First-principles data

compound	space group	theory	result
Y5P4O	I4	r²SCAN	absorption cross section per unit volume of a small sphere in water from 400 to 700 nm 10 μm²/μm³; absorption cross section per unit volume of a small sphere in water from 700 to 1350 nm 11 μm²/μm³
Ag5La	P6/mmm	r²SCAN	mean Bader atomic volume of lanthanum 24.4 Å3; mean Bader atomic volume of silver 20.6 Å3
PtY2S	R-3m	r²SCAN	absorptive part of the interband relative permittivity at 0.5 eV 35; absorptive part of the interband relative permittivity at 0.75 eV 25; absorptive part of the interband relative permittivity at 1 eV 15; absorptive part of the interband relative permittivity at 1.25 eV 11; absorptive part of the interband relative permittivity at 1.5 eV 9.6; absorptive part of the interband relative permittivity at 2 eV 6.1
LaSiF7	P21/c	r2SCAN shifted to the HSE06 gap	direct optical absorption onset E_onset at 1 μm⁻¹ 9.91 eV; calculated absorption onset relative to the band gap 0.01 eV; direct optical absorption onset E_onset at 10 μm⁻¹ 10.06 eV; 589 nm absorption coefficient due to k-conserving transitions 0.00 per μm; ideal solar cell efficiency for a 0.5 μm thick absorber with direct absorption only 0.0 %